{"formula": "ZnSe doped to 10^16.89 cm⁻³ with lithium and grown at 1000 °C with the anion chemical potential a fraction 0.9 of the way from the anion-poor to the anion-rich limit", "xc": "VASP (PBEsol with hybrid band edges)", "base-10 logarithm of the hole concentration per cm³": 16.73, "log10 of the compensating charge density in cm⁻³": 16.01, "supersaturation of the dopant [eV]": -0.952}
{"formula": "4H-SiC, doped with 10^18.3 cm⁻³ Al, grown at 2200 °C with anion share 1 and 10^−1 bar of hydrogen", "xc": "Our DFT code (r2SCAN)", "remark": "hydrogen from H2 or its compound with the anion, whichever gives it the lower chemical potential", "base-10 logarithm of the hole concentration per cm³": 17.67, "acceptor depth [eV]": 0.160, "supersaturation of the dopant [eV]": -1.84}
{"formula": "BAs doped to 10^19.2 cm⁻³ with beryllium and grown at 830 °C with the anion chemical potential a fraction 0.8 of the way from the anion-poor to the anion-rich limit", "xc": "VASP (PBEsol with hybrid band edges)", "base-10 logarithm of the hole concentration per cm³": 19.20, "acceptor depth [eV]": 0.0474, "log10 dopant solubility [cm^-3]": 19.04, "supersaturation of the dopant [eV]": 0.0723}
{"formula": "AlSb doped to 10^19.3 cm⁻³ with magnesium and grown at 900 °C with the anion chemical potential a fraction 1 of the way from the anion-poor to the anion-rich limit", "xc": "Our DFT code (r2SCAN)", "base-10 logarithm of the hole concentration per cm³": 19.30, "log10 dopant solubility [cm^-3]": 20.13, "supersaturation of the dopant [eV]": -0.413}
{"formula": "AlAs–GaAs alloy (40% GaAs) doped with Mg to 10^18 cm⁻³, grown at 520 °C, anion share 0.5 and a hydrogen partial pressure of 10^−3 bar, with a post-growth anneal at 350 °C", "xc": "Our DFT code (r2SCAN)", "base-10 logarithm of the hole concentration per cm³": 17.86, "acceptor depth [eV]": 0.0462, "supersaturation of the dopant [eV]": 0.0246}
{"formula": "GaP–InP alloy (20% InP) doped with Mg to 10^17 cm⁻³, grown at 850 °C, anion share 1 and a hydrogen partial pressure of 10^−1 bar, with a post-growth anneal at 550 °C", "xc": "VASP (PBEsol)", "base-10 logarithm of the hole concentration per cm³": 16.95, "acceptor depth [eV]": 0.0380, "log10 of the compensating charge density in cm⁻³": 15.81, "supersaturation of the dopant [eV]": -0.164}
{"formula": "GaSe doped to 10^16.2 cm⁻³ with zinc and grown at 600 °C with the anion chemical potential a fraction 0.7 of the way from the anion-poor to the anion-rich limit", "xc": "Our DFT code (r2SCAN)", "base-10 logarithm of the hole concentration per cm³": 16.02, "log10 of the compensating charge density in cm⁻³": 12.01, "log10 dopant solubility [cm^-3]": 17.72, "supersaturation of the dopant [eV]": -0.475}
{"formula": "CdTe doped to 10^20.7 cm⁻³ with silver and grown at 1000 °C with the anion chemical potential a fraction 1 of the way from the anion-poor to the anion-rich limit", "xc": "Our DFT code (r2SCAN)", "base-10 logarithm of the hole concentration per cm³": 20.39, "log10 dopant solubility [cm^-3]": 20.85, "supersaturation of the dopant [eV]": -0.0301}
{"formula": "WS₂ doped to 10^17.3 cm⁻³ with niobium and grown at 900 °C with the anion chemical potential a fraction 0 of the way from the anion-poor to the anion-rich limit", "xc": "Our DFT code (r2SCAN)", "base-10 logarithm of the hole concentration per cm³": 17.03, "supersaturation of the dopant [eV]": -1.10}
{"formula": "SnSe doped to 10^18.8 cm⁻³ with sodium and grown at 340 °C with the anion chemical potential a fraction 1 of the way from the anion-poor to the anion-rich limit", "xc": "VASP (PBEsol with hybrid band edges)", "base-10 logarithm of the hole concentration per cm³": 18.81, "log10 of the compensating charge density in cm⁻³": 12.21, "supersaturation of the dopant [eV]": -0.200}
{"formula": "Si, doped with 10^19.71 cm⁻³ B, grown at 1200 °C", "xc": "Our DFT code (r2SCAN)", "base-10 logarithm of the hole concentration per cm³": 19.71, "supersaturation of the dopant [eV]": -0.190}
{"formula": "WSe2, doped with 10^20.55 cm⁻³ Nb, grown at 1100 °C with anion share 0.85", "xc": "Our DFT code (r2SCAN)", "base-10 logarithm of the hole concentration per cm³": 20.55, "log10 dopant solubility [cm^-3]": 20.96, "supersaturation of the dopant [eV]": -0.270}
{"formula": "GaSb with 10% GaAs, doped with 10^18.6 cm⁻³ Zn, grown at 700 °C with anion share 0.8", "xc": "VASP (PBEsol with hybrid band edges)", "base-10 logarithm of the hole concentration per cm³": 18.61, "log10 of the compensating charge density in cm⁻³": 15.62, "supersaturation of the dopant [eV]": -0.822}
{"formula": "GaAs–GaP alloy (50% GaP) doped with Be to 10^19.3 cm⁻³, grown at 1000 °C, anion share 0.45 and a hydrogen partial pressure of 10^−1 bar, with a post-growth anneal at 550 °C", "xc": "Our DFT code (r2SCAN)", "base-10 logarithm of the hole concentration per cm³": 19.30, "log10 dopant solubility [cm^-3]": 20.54, "supersaturation of the dopant [eV]": -0.673}
{"formula": "GaP grown in a hydrogen ambient (10^−1 bar, 650 °C, anion share 0.57) with Be at a doping level of 10^19.22 cm⁻³ and given a post-growth anneal at 550 °C", "xc": "VASP (PBEsol with hybrid band edges)", "base-10 logarithm of the hole concentration per cm³": 18.63, "acceptor depth [eV]": 0.0392, "log10 dopant solubility [cm^-3]": 18.45, "supersaturation of the dopant [eV]": 0.138}
{"formula": "ZnTe doped to 10^19.45 cm⁻³ with phosphorus and grown at 1000 °C with the anion chemical potential a fraction 0.31 of the way from the anion-poor to the anion-rich limit", "xc": "VASP (PBEsol)", "base-10 logarithm of the hole concentration per cm³": 19.46, "log10 of the compensating charge density in cm⁻³": 14.64, "supersaturation of the dopant [eV]": -0.453}
{"formula": "10^20.45 cm⁻³ Ga-doped germanium grown at a temperature of 600 °C", "xc": "VASP (PBEsol with hybrid band edges)", "base-10 logarithm of the hole concentration per cm³": 20.45, "acceptor depth [eV]": 0.00817}
{"formula": "GaAs, doped with 10^17.6 cm⁻³ Mg, grown at 720 °C with anion share 1 and 10^−1 bar of hydrogen, annealed at 550 °C", "xc": "VASP (PBEsol with hybrid band edges)", "base-10 logarithm of the hole concentration per cm³": 17.49, "acceptor depth [eV]": 0.0203, "log10 of the compensating charge density in cm⁻³": 16.71, "supersaturation of the dopant [eV]": -0.419}
{"formula": "GaP, doped with 10^17.24 cm⁻³ Zn, grown at 650 °C with anion share 0.5", "xc": "Our DFT code (r2SCAN)", "base-10 logarithm of the hole concentration per cm³": 17.20, "supersaturation of the dopant [eV]": -0.907}
{"formula": "BP doped to 10^18 cm⁻³ with beryllium and grown at 1100 °C with the anion chemical potential a fraction 0.7 of the way from the anion-poor to the anion-rich limit", "xc": "Our DFT code (r2SCAN)", "base-10 logarithm of the hole concentration per cm³": 17.82, "acceptor depth [eV]": 0.0727, "supersaturation of the dopant [eV]": -0.289}
{"formula": "hexagonal 4H-SiC grown at T = 2100 °C (anion share 1) and doped to 10^20.1 cm⁻³ with aluminum and to 10^19.8 cm⁻³ with germanium", "xc": "VASP (PBEsol with hybrid band edges)", "base-10 logarithm of the hole concentration per cm³": 17.81, "log10 of the compensating charge density in cm⁻³": 17.7, "supersaturation of the dopant [eV]": -0.106}
{"formula": "CuI doped to 10^15.1 cm⁻³ with sulfur and grown at 200 °C with the anion chemical potential a fraction 0.68 of the way from the anion-poor to the anion-rich limit", "xc": "VASP (PBEsol with hybrid band edges)", "base-10 logarithm of the hole concentration per cm³": 18.51, "acceptor depth [eV]": 0.327, "log10 of the compensating charge density in cm⁻³": 16.53, "log10 dopant solubility [cm^-3]": 16.20, "supersaturation of the dopant [eV]": -0.0518}
{"formula": "CuI doped to 10^18.5 cm⁻³ with lithium and grown at 200 °C with the anion chemical potential a fraction 0.7 of the way from the anion-poor to the anion-rich limit", "xc": "VASP (PBEsol with hybrid band edges)", "base-10 logarithm of the hole concentration per cm³": 18.55, "acceptor depth [eV]": 0.150, "log10 of the compensating charge density in cm⁻³": 16.49, "supersaturation of the dopant [eV]": -0.250}
{"formula": "MoS₂ doped to 10^17.6 cm⁻³ with niobium and grown at 700 °C with the anion chemical potential a fraction 0.6 of the way from the anion-poor to the anion-rich limit", "xc": "Our DFT code (r2SCAN)", "base-10 logarithm of the hole concentration per cm³": 17.33, "supersaturation of the dopant [eV]": -1.05}